DFT results

HSE06 gives AlAsInP (space group R3m) (+3% biaxial strain in the (0001) plane) a calculated minimum vertical band gap of 1.627 eV.
r2SCAN gives PPtY2 (space group Amm2) an E_form of -1.49 eV/atom.